DFT results

| Compound | Symmetry | Method | Remark | Formation energy referenced to the Fm-3m phases of NaCl and NaBr [meV/atom] |
|---|---|---|---|---|
| cubic Na<sub>4</sub>Br<sub>3</sub>Cl | Pm-3m | WC | doubtful: it includes the strain energy of another functional's geometry | 8.248 |